{"compound": "InGaAl2P4", "space_group": "#6", "system": "+6.75% [001]/[100] shear strain", "method": "PBE", "energy relative to the unstrained cell [meV/atom]": 11.12, "shear stress [GPa]": 2.372}
{"compound": "In3Al4P5As2", "space_group": "#8", "system": "+3.6% [001]/[010] shear strain", "method": "PET-MAD-S 1.6+D3(BJ) (machine-learned potential)", "energy relative to the unstrained cell [meV/atom]": 4.501, "shear stress [GPa]": 1.728}
{"compound": "Sc2Ge2Te5", "space_group": "#164", "system": "(0001)-plane biaxial strain: +1.6%", "method": "rev-vdW-DF2", "energy relative to the unstrained cell [meV/atom]": 3.532, "mean in-plane stress, positive in tension [GPa]": 1.251}
{"compound": "Mg2GeO4", "space_group": "P-3m1", "system": "+1% biaxial strain in the (0001) plane, other dimensions held", "method": "rigid-ion Morse (force field)", "energy relative to the unstrained cell [meV/atom]": 1.555, "mean in-plane stress, positive in tension [GPa]": 2.114}
{"compound": "CdHgZnS3", "space_group": "P3m1", "system": "+4.5% shear strain between [1-100] and [11-20]", "method": "CHGNet 0.3.0 (machine-learned potential)", "energy relative to the unstrained cell [meV/atom]": 1.270, "shear stress [GPa]": 0.409}
{"compound": "SnGe", "space_group": "Pmm2", "system": "-1% uniaxial strain along [010]", "method": "SevenNet-l3i5 (machine-learned potential)", "energy relative to the unstrained cell [meV/atom]": 0.393, "uniaxial stress, positive in tension [GPa]": -0.432}
{"compound": "Na6Cl5I", "space_group": "#65", "system": "(001)-plane biaxial strain: +1.5%", "method": "PBEsol", "energy relative to the unstrained cell [meV/atom]": 1.186, "mean in-plane stress, positive in tension [GPa]": 0.760}
{"compound": "BiSbS3", "space_group": "#5", "system": "(100)-plane biaxial strain: +2.4%", "method": "CHGNet 0.3.0 (machine-learned potential)", "remark": "doubtful: it relaxed to a cell whose proportions differ from the given one's by over 8%", "energy relative to the unstrained cell [meV/atom]": 1.844, "mean in-plane stress, positive in tension [GPa]": 0.332}